Calculations on fluorine substituting for oxygen complexed with titanium substituting for gallium in beta-gallium oxide (charge +1, spin 1/2, on the O site with 3 Ga at a mean 1.91 Å and the Ga site with 6 O at a mean 2.00 Å, about C1 symmetry, nucleus: O with 2 Ga at 1.83 to 1.93 Å and 1 Ti at 1.99 Å, 1.99 Å from the atom with the most spin) with PBEsol on HSE06 geometries yield a Fermi contact hyperfine coupling a_iso of ¹⁷O of 1.50 MHz, a ¹⁷O anisotropic hfi parameter (A∥ − a)/2 of -2.44 MHz, a ¹⁷O quadrupole coupling constant of -3.65 MHz and a site spin magnetisation (Voronoi-cell integration) of 0.018 electrons.
With hybrid DFT (HSE06), we obtain for N on O's site next to Ta on Hf's site in HfO2 in Pca21 (charge +1, spin 1/2, on the O site with 3 Hf at a mean 2.10 Å, about C1 symmetry, nucleus: O with 1 Ta at 2.07 Å and 2 Hf at 2.08 to 2.18 Å, 2.63 Å from the atom with the most spin) (remark: the electron may be partly the host's own) a Fermi contact hyperfine coupling a_iso of ¹⁷O of -7.43 MHz, a ¹⁷O anisotropic hfi parameter (A∥ − a)/2 of -6.19 MHz, a ¹⁷O quadrupole coupling constant of 2.06 MHz, an asymmetry parameter η of 0.81, a site spin magnetisation (Voronoi-cell integration) of 0.034 electrons and an integrated s spin density inside the atomic PAW sphere of 0.001 electrons.
Calculations on chromium substituting for aluminum in corundum (alumina) (charge -1, spin 2, about C1 symmetry, nucleus: O with 3 Al at 1.81 to 1.93 Å and 1 Cr at 2.17 Å, 2.17 Å from the atom with the most spin) with DD-PBE0 on HSE06 geometries yield a Fermi contact hyperfine coupling a_iso of ¹⁷O of -7.93 MHz, a ¹⁷O anisotropic hfi parameter (A∥ − a)/2 of -1.05 MHz, a ¹⁷O quadrupole coupling constant of 2.69 MHz and a site spin magnetisation (Voronoi-cell integration) of 0.043 electrons.
With PBEsol on HSE06 geometries, we obtain for sulfur substituting for oxygen complexed with zirconium substituting for silicon in low quartz (silica) (charge +3, spin 1/2, about C1 symmetry, nucleus: O with 2 Si at 1.59 to 1.64 Å, 3.01 Å from the atom with the most spin) a Fermi contact hyperfine coupling a_iso of ¹⁷O of -6.17 MHz, a ¹⁷O anisotropic hfi parameter (A∥ − a)/2 of -2.37 MHz, a ¹⁷O quadrupole coupling constant of -5.56 MHz and a site spin magnetisation (Voronoi-cell integration) of 0.015 electrons.
Calculations on osmium substituting for zirconium in monoclinic zirconia (charge 0, spin 1, about C1 symmetry, nucleus: O with 1 Os at 2.05 Å and 3 Zr at 2.18 to 2.33 Å, 2.05 Å from the atom with the most spin) with hybrid DFT (HSE06) yield a Fermi contact hyperfine coupling a_iso of ¹⁷O of -5.34 MHz, a ¹⁷O anisotropic hfi parameter (A∥ − a)/2 of 3.83 MHz, a ¹⁷O quadrupole coupling constant of -2.76 MHz, an asymmetry parameter η of 0.24, a site spin magnetisation (Voronoi-cell integration) of 0.087 electrons and an integrated s spin density inside the atomic PAW sphere of 0.001 electrons.
Calculations on titanium substituting for hafnium complexed with a hydrogen interstitial defect in ordered Hf0.5Zr0.5O2 in Pc (polar orthorhombic phase, Hf and Zr in alternate (001) planes, charge 0, spin 1/2, about C1 symmetry, nucleus: O with 1 H at 0.97 Å, 1 Ti at 2.15 Å, 1 Hf at 2.26 Å and 1 Zr at 2.33 Å, 2.15 Å from the atom with the most spin) with hybrid DFT (HSE06) yield a Fermi contact hyperfine coupling a_iso of ¹⁷O of 3.11 MHz, a ¹⁷O anisotropic hfi parameter (A∥ − a)/2 of -1.20 MHz, a ¹⁷O quadrupole coupling constant of -6.20 MHz, an asymmetry parameter η of 0.09, a site spin magnetisation (Voronoi-cell integration) of 0.008 electrons and a l = 1 component of the spin population in the atom's PAW sphere of -0.002 electrons.